Computed values

PBEsol on HSE06 geometries predicts that La on Hf's site next to a vacancy of O in HfZrO4 (Pc) (polar orthorhombic phase, Hf and Zr in alternate (001) planes, charge -2, spin 1/2, on the O site with 2 Hf and 1 Zr at a mean 2.11 Å, about C1 symmetry, nucleus: Zr with 7 O at 2.04 to 2.33 Å, 6.19 Å from the atom with the most spin) (remark: hardly checked against measurements for such a metal; the orbital term is left out, and may be large; the isotropic part lacks core polarization) has an axial hyperfine parameter b of ⁹¹Zr (defined by A∥ = a + 2b) of -3.29 MHz. r²SCAN+rVV10 gives polar orthorhombic (Pca21) HfO2 with Sn on 6.25% of the cation sites ((111) film at +2% biaxial strain, one quasi-random Hf30Sn2O64 cell, uniform polarization reversal through the tetragonal structure) (remark: not checked against measurements; the tetragonal structure is distorted) a transition-state energy for polarization switching, relative to the initial polar state of 69.3 meV per formula unit, a relative energy of the reversed state (initial state = 0, dopants not redistributed) of 5.1 meV per formula unit, a ferroelectric polarization Ps along c, half of the total reversal 2P_s of 45.9 μC cm⁻² and a projection of the spontaneous electric polarisation onto the film normal of 26.2 μC cm⁻². DFT-PBEsol gives the band of the O-H stretch of weakly hydrogen-bonded OH bonded to Si (the higher in wavenumber of 2 such; one mode per cell) at the reacting site after the step O-Hf(C5H5)(OH)2* + H2O → O-Hf(OH)3* + CpH (earlier: HfCp(NMe2)3 binds at O-H and loses NMe2 as HNMe2, then H2O replaces the grafted group's NMe2 with OH, releasing HNMe2 (twice)) on α-cristobalite SiO2(101) with 4.9 single silanols per nm² (1.6 nm² cell) (remark: not checked against measurements; the product may have lower forms; rough, from few k-points) a per-cell infrared absorption intensity summed over x and y in the surface plane of 430 km/mol. optB86b-vdW on r²SCAN geometries gives Cr migration by the vacancy mechanism in MoSi2 (I4/mmm) (on Mo's site, paired with a vacancy of Mo) (remark: not checked against measurements; may not be converged with the cell's size) a solute–vacancy binding energy (positive = attractive) of 0.04 eV. G0W0 from r²SCAN + r²SCAN relaxation energies predicts that a bromine-for-nitrogen substitution in zinc blende BN (remark: a charge may not be stable; the host's gap may be too narrow; not converged with the cell's size; not checked against measurements) has a charge-state transition level (0/−) referenced to the VBM of 6.31 eV. DFT-r2SCAN gives O_C at the Si core of the vacancy-type Frank partial in SiC (P6₃mc) (polytype 4H, Burgers vector b = 1/4[0001], line sense ⟨11-20⟩, fault lying in (0001), best core structure located, defects 12.3 Å apart along the core) a dNN(O), bulk, q = +2 of 2.00 Å and a Löwdin partial charge of O in the bulk for the +2 charge state of -0.68 e. PBEsol + non-self-consistent spin-orbit coupling on rescaled r²SCAN geometries gives an unsupported (110) film with a thickness of 3.99 nm, made of Nb (Im3̄m) (17-atomic-layer film with current flowing along [11̄1̄] at 300 K) (remark: not checked against measurements; a lower magnetic state may have been missed) a ballistic conductance per unit width of 77.4 G₀/nm, a G_ballistic/A of 1.52 ×10¹⁵ S/m², a ratio of ballistic conductance per cross-sectional area to that of the bulk of 0.792 and a (σ/τ)/(σ/τ)_bulk at equal constant τ of 0.676. LAK on r²SCAN geometries predicts that an In atom (bonded to 5 O; 2.67 Å from the defect) at an O vacancy (charge 0; the missing O was bonded to 3 In and 1 Zn; nearest metals In at 1.7 Å, In at 2.2 Å, Zn at 2.3 Å, In at 2.7 Å and Zn at 3.4 Å) in amorphous In-Zn mixed oxide with a molar In-to-Zn ratio of 2:1 (remark: such values missed their lab check, which had only other elements; a learned potential made the glass; it may ionize in a larger cell) has an indium-115 quadrupolar coupling C_Q of 211 MHz. PBE0-D3(BJ)/SMD//B3LYP-D4 with no outer waters and a literature proton hydration energy predicts that the dissociation of [Au(C₂H₇NO)(H₂O)]⁺ into [Au(C₂H₇NO)(OH)] and H⁺ in aqueous solution (ligand, in any protonation state: ethanolamine) (remark: the same calculation in ωB97M-V/SMD missed its lab check; the method's mean absolute error on like measurements is 4.1 log units) has an acid ionization constant (pK_a) at 25 °C of 5.3. DFT-HSE06 gives Si self-diffusion along the Σ3 (111)[1-10] symmetric tilt grain boundary in diamond-cubic Si (charge state 0) (remark: not checked against measurements) a Si vacancy migration energy along [11̄0] of 0.40 eV and a Si vacancy migration energy along [112̄] of 0.40 eV. DFT-HSE06 predicts that a calcium–titanium defect pair (Ca_Hf–Ti_Hf) in baddeleyite-type HfO₂ (charge -1, spin 1/2, about C1 symmetry, nucleus: Hf with 7 O at 2.02 to 2.28 Å, 2.15 Å from the atom with the most spin) (remark: this charge is never the stable one; the isotropic part lacks core polarization) has an isotropic hyperfine coupling constant of ¹⁷⁷Hf of -9.37 MHz and a dipolar ¹⁷⁷Hf hyperfine coupling constant T (A∥ = a_iso + 2T) of 0.99 MHz. DFT-r2SCAN predicts that a calcium–beryllium defect pair (Ca_Ga–Beᵢ) in wurtzite GaN (charge +1, C1 but nearly Cs symmetry, local vibrational mode: the 3rd highest of 9 found about its light atoms, mostly of atoms other than the defect's Be) (remark: further local modes may be missing; may lie within the host's longitudinal optical band) has a harmonic frequency ω of 756 cm-1. RPBE//r²SCAN+rVV10 gives initially bare GaAs(110), after adsorbing 1.5 H per nm² (1.35 nm² cell) (remark: r2SCAN+rVV10 missed its lab check on level shifts) a vacuum level shift relative to the unmodified surface, referenced to the electrostatic potential deep in the slab of -0.02 eV. LDA on r²SCAN+rVV10 geometries predicts that a vacuum-separated ZrO₂ (001) slab containing 6 cation planes and constructed from the antipolar orthorhombic structure (space group Pbca) (indices defined for lattice constants 10.1, 5.3, 5.1 Å, nothing adsorbed) (remark: not checked against measurements; it may have no barrier to the lower form; only metastable) has a surface energy σ (mean of both faces) of 1.93 J m⁻², an E − E(bulk monoclinic P21/c) of 558.6 meV per cation and an absolute difference in E_vac between the top and bottom surfaces of 0.00 eV. DFT-PBEsol predicts that polar Pca2₁ HfO₂ with cation-site fractions of 6.25% La and 6.25% Nb (Hf₂₈La₂Nb₂O₆₄ SQS (one configuration), (001) film strained biaxially by 0%, collective polarization reversal, o-t-o path) (remark: not checked against measurements) has a transition-state energy for polarization switching, relative to the initial polar state of 51.6 meV per formula unit, a relative energy of the reversed state (initial state = 0, dopants not redistributed) of -5.6 meV per formula unit and a ferroelectric polarization Ps along c, half of the total reversal 2P_s of 51.9 μC cm⁻². LAK on r²SCAN geometries predicts that a Ga atom (bonded to 5 O; to 4 O without the defect; 2.92 Å from the defect) at an O vacancy (charge +2; the missing O was bonded to 2 Ga and 1 Zn; nearest metals Ga at 2.0 Å, Zn at 2.2 Å, Ga at 2.2 Å, Ga at 2.9 Å and Ga at 2.9 Å) in amorphous multicomponent oxide with In, Ga and Zn cations in a mole ratio of 1:3:2 (remark: such values missed their lab check; a learned potential made the glass) has a ⁷¹Ga NMR quadrupolar coupling parameter C_Q of -21.2 MHz. LAK on r²SCAN geometries gives an O atom (of a hydroxyl; neighbours In at 2.19 Å (which has 5 O), In at 2.31 Å (6 O), In at 2.47 Å (5 O); H at 0.974 Å; 0.97 Å from the defect) at interstitial H (charge +1; as a hydroxyl; nearest metals In at 2.6 Å, In at 2.7 Å, In at 3.1 Å, In at 3.3 Å and In at 3.4 Å) in a-In₂O₃ (remark: such values missed their lab check; a learned potential made the glass; includes a lasting rearrangement of the glass) a ¹⁷O quadrupole coupling constant (C_Q) of -6.12 MHz and a quadrupolar asymmetry parameter ηQ of 0.53. DD-PBE0 on HSE06 geometries predicts that Al on Si's site next to Ti on Hf's site in HfSiO4 (I41/amd) (charge +1, spin 1, about C1 symmetry, nucleus: O with 1 Si at 1.65 Å, 1 Hf at 2.18 Å and 1 Ti at 2.29 Å, 4.03 Å from the atom with the most spin) has an a_iso(¹⁷O) of -33.7 MHz, an axial component of the ¹⁷O hyperfine tensor, (A∥ − A_iso)/2 of -26.5 MHz and a spin density integrated over the atom's Voronoi cell of 0.319 electrons. ωB97M-V//r²SCAN+rVV10 gives the etch step *TiF2 + *O + HF(g) + H2O(g) → *TiF2-F + *O-H + H2O(g) (HF splitting its H-F bond over TiF2 and O, with H2O as the proton's relay) on fluorine-covered rutile TiO₂(110) slab with 5.2 atop and 5.2 bridge-site F atoms per nm² (site with four Ti–O bonds (1.86, 1.90, 1.90, 2.02 Å) and two Ti–F bonds (1.97, 1.97 Å) on one Ti in the starting structure, 1.15 nm² per cell) (remark: not checked against measurements; an adsorbed atom ends beneath the surface; other bonds change too; sensitive to the slab's thickness; the surface is metastable, as it has a lower form) an energy of the separated products relative to the separated reactants, at the most favourable site found of -1.05 eV. PBEsol ΔSCF on r²SCAN geometries predicts that a Hf atom (bonded to 4 O at 1.96 to 2.34 Å, 1 Al at 3.05 Å and 1 La at 3.33 Å; bonded to the added La; 2.8 Å into the monoclinic HfO2(001) from the electrode's outer plane) at La on Ti's site (0.5 Å outside the electrode's outer plane) in a stack of monoclinic HfO2(001) between Ti3AlC(001) electrodes (remark: atoms' shifts narrowly missed their lab check; one small model of the interface; atoms move off their sites; the stack's own moments are left out; without the defect, a final state screened by an electron from the metal, up to 1 eV under the poorly screened one; a final state screened by an electron from the metal, up to 1 eV under the poorly screened one; the frozen core made Hf's shifts 21% too large in test molecules) has a Hf 4f CLS vs. the same atom with the defect absent of -0.24 eV, an initial-state term of ΔEB(Hf 4f) relative to the same atom in the defect-free model of -0.06 eV and a final-state term of ΔEB(Hf 4f) relative to the same atom in the defect-free model of -0.18 eV. harmonic transition-state theory on rev-vdW-DF2 predicts that the reaction RhF6* → RhF5* + F* on Si-terminated MnP-type RhSi(011) (axes b < a < c) precovered with 10.1 F per nm² (1.58 nm² cell) (remark: this method missed its lab check on clean surfaces' barriers; the layer has a lower arrangement that the search missed; the saddle has no imaginary mode on a rigid slab; a structure isn't fully relaxed; the surface itself rearranges; the layer rearranges into a higher form than its reference, and a lower one may exist; may include a further rebuilding of the surface; any barrier to entering the layer is left out; may be too fast, as any rise to the separated fragments isn't counted) has a log10(reaction probability per collision from the gas) at 300 °C, site blocking by the layer ignored of 0.0. HSE06 on r²SCAN geometries predicts that a Ga atom (bonded to 4 O; 3.00 Å from the defect) at interstitial H (charge +1; as a hydroxyl; nearest metals Ga at 2.3 Å, Ga at 2.7 Å, In at 2.7 Å, Ga at 2.8 Å and Ga at 2.9 Å) in amorphous In-Ga mixed oxide with a molar In-to-Ga ratio of 1:2 (remark: such values missed their lab check; a learned potential made the glass; includes a lasting rearrangement of the glass) has a ⁷¹Ga NMR quadrupolar coupling parameter C_Q of 8.0 MHz. rev-vdW-DF2 gives atomic iodine adsorbed on the Si-terminated (111) surface of NiSi₂ with 1.7 preadsorbed PF₃ per nm² (lateral cell area: 1.15 nm²) (remark: an adsorbed state may be short-lived) a shortest I-Si distance (adsorbate I, surface Si) of 2.52 Å. r²SCAN+rVV10 on r²SCAN geometries predicts that interstitial Ti in amorphous HfO₂ (Fermi level at the middle of the band gap) (remark: not checked against measurements; a learned potential made the glass) has a stable charge state q of 4 e.